Simulation summary

substrate-free ultrathin film of anatase-type TiO₂ (parent space group I41/amd, (110) orientation, 10 cation layers), before adsorption; HSE06 on r²SCAN+rVV10 geometries (remark: not checked against measurements; these methods wrongly put other TiO2 phases below rutile); relative energy with respect to the bulk rutile phase (P42/mnm) 296.3 meV per cation; parent-crystal energy referenced to the bulk P42/mnm rutile phase -91.7 meV per cation